AlBiSe in P21/m (+2.4% uniaxial strain along [010], other dimensions held) was studied in r2SCAN+D3(BJ), where its lowest optical phonon at the zone centre (negative if imaginary) equals 50.30 cm⁻¹. Hf2MoIn in #123 (under an applied pressure of 6 GPa) was studied in r2SCAN-L, where its calculated band gap equals 0.00 eV. Within r2SCAN, FeRu2Al in #166 is found to have a volume of 13.1 Å³/atom. Ta5Mo2 in #139 was studied in optB86b-vdW, where its density of states within about 0.2 eV of the Fermi level equals 1.014 states/eV per atom.